| Compound | Case | Theory | Remark | Result | experimental value |
|---|---|---|---|---|---|
| gas-phase reaction SiMe3(NEt2) + HF → SiMe2F(NEt2) + CH4 | - | CCSD(T)//PBE0-D3(BJ) | not checked against measurements; the barrier from the reactants' complex may be much higher | apparent enthalpy barrier of the single step at 298 K, relative to infinitely separated reactants 141.3 kJ mol⁻¹ | - |
| atomic chlorine adsorbed on a freestanding monolayer of gray arsenic | - | r2SCAN+rVV10 | not checked against measurements | neutral-state formation energy with gaseous Cl2 as the reference phase -0.32 eV | - |
| gallium nitride (GaN) | (B_Ga–V_Ga) defect complex, net spin moment: 1 μB for charge -2, 0 μB for charge -3 | DD-r2SCAN | from an extrapolated curve; such barriers missed their lab check, and real ones can be far lower | E_b,p (classical, CC diagram, q = -3 before capture) 1.70 eV | - |
| non-crystalline In–Ga–Zn oxide with [In]:[Ga]:[Zn] = 2:1:2 | Zn atom (bonded to 4 O; 3.40 Å from the defect) at interstitial H (charge -1; as H on metal; nearest metals Zn at 1.7 Å, Zn at 1.7 Å, In at 2.7 Å, In at 3.2 Å and Zn at 3.4 Å) | HSE06 on r2SCAN geometries | such values missed their lab check; a learned potential made the glass; usually not the lowest form at this charge | ⁶⁷Zn NMR quadrupolar coupling parameter C_Q 25.1 MHz | - |
| aluminum nitride (AlN) | Pd_Al center, best-case growth conditions for incorporation, μ_Pd = -0.13 eV and μ_Al = -2.23 eV with the elemental standard states as zero | r2SCAN with HSE06 band edges | an unsure finite-size correction; not checked against measurements | defect formation energy of the -3 charge state for E_F at the valence band edge 16.24 eV | - |
| fcc Li | - | RPBE | not checked against measurements | electron-phonon mass enhancement parameter λ 0.367; transport lambda from the Eliashberg transport spectral function, 2∫α²_trF(ω)/ω dω 0.370; Allen-Dynes logarithmic average phonon frequency 18.9 meV | Li (phase not stated): electron–phonon coupling constant = 0.41 (empirical, from tunnelling, Tc and specific heat) |
| Al on Hf's site in a stack of amorphous HfO2 between Ti3AlC(001) electrodes | 9.1 Å from the electrode's outer plane at interface 2, in the amorphous HfO2, at a site bonded to 7 O, 7.2×10¹³ per cm² | DFT (r2SCAN) | one site in one model | ΔN_Bader of the electrode due to the defect (positive for electrons gained) -0.13; QTAIM atomic charge of Al 2.59 e; distance from the Al atom to its nearest bonded neighbour, O 1.82 Å | - |
| O(2×1)/Mo(110) (θ = 0.50 ML, threefold hollow) | reaction H2 → H* + H* (dissociative adsorption), cell cross-section 1.12 nm² parallel to the surface | r2SCAN+rVV10 | - | ΔZPE‡ (transition state minus adsorbed state) -0.06 eV; zero-point vibrational contribution to the energy of the activated complex, relative to the separated reactants 0.05 eV; zero-point vibrational contribution to ΔE_ads in the pre-reaction state 0.11 eV; change in the product's energy relative to the separated reactants on including ZPE 0.08 eV | - |
| amorphous Al2O3 on amorphous InGaZnO4 | O atom (bonded to 3 Al at 1.73 to 1.93 Å; 2.2 Å from the defect's centre; 2.3 Å into the amorphous Al2O3 from the interface) at an O vacancy (charge +2; 0.4 Å into the amorphous Al2O3 from the interface) in a stack | PBEsol ΔSCF on HSE06 geometries | atoms' shifts narrowly missed their lab check; one small model of the interface; includes a wider rearrangement of the stack; atoms move off their sites; the band offset between the layers probably has the wrong sign | O 1s chemical shift from the average binding energy in the bulk-like region of the amorphous InGaZnO4 in the absence of the defect 1.12 eV; initial-state part of ΔE_B(O 1s) w.r.t. the mean E_B of interior sites in amorphous InGaZnO4 with the defect absent -0.16 eV; final-state term in ΔE_B(O 1s), taking the interior mean of the defect-free amorphous InGaZnO4 as zero 1.28 eV | - |
| elementary step CH2OH* → CHOH* + H* at the Al/Sc-terminated (111) surface of Al3Sc | - | optB88-vdW//rev-vdW-DF2 | the same calculation in rev-vdW-DF2 missed its lab check | intrinsic activation energy of the surface step, from the adsorbed reactant 1.24 eV | - |
| CF3⁻ formation from BH2(CF3) by gas-phase DEA with loss of neutral BH2 | - | B2GP-PLYP-D3(BJ)//ωB97X-D3(BJ) | not checked against measurements | thermochemical reaction threshold ΔE(0 K) 2.65 eV | - |
| the reaction Ir(acac)3(g) + 15/2 H2(g) → Ir(s) + 6 CO(g) + 9 CH4(g) | acac: acetylacetonate | r2SCAN+rVV10//rev-vdW-DF2 | this method missed its lab check, putting depositions too far uphill | ΔE_elec of reaction -0.90 eV; Gibbs free energy change at 200 °C for gaseous reactants and products each at 1 bar -6.06 eV; Gibbs free energy change at 300 °C for gaseous reactants and products each at 1 bar -7.20 eV; Gibbs free energy change at 400 °C for gaseous reactants and products each at 1 bar -8.30 eV | - |